DFT results

HSE run on cubic ordered ZnSe₀.₂₅S₀.₇₅ in P4̄3m, no. 215, zinc-site tantalum (TaZn), an ordered alloy finished: d_min(Ta–S), q = +3 = 2.30 angstrom, off-center distance of the Ta dopant, charge state +3 = 0.01 angstrom, d_min(Ta–S), q = +1 = 2.40 angstrom, off-center distance of the Ta dopant, charge state +1 = 0.04 angstrom, d_min(Ta–S), q = 0 = 2.35 angstrom, off-center distance of the Ta dopant, charge state 0 = 0.42 angstrom